Computed values

* clean Mo(110) surface, surface Mo atom (bonded to 2 H and 10 Mo, and to S of the adsorbate; 0.1 Å above the adsorbate-free surface's top heavy atom) beside reacted H2S (split into S (on Mo) and 2 × H (on Mo)), surface coverage 0.89 nm⁻²: PBEsol ΔSCF on r2SCAN+rVV10 geometries (remark: other products may be lower) Fermi-referenced Mo 3d5/2 XPS binding energy calibrated to a single measured peak 227.95 eV, ΔBE(Mo 3d5/2) vs. the substrate peak 0.06 eV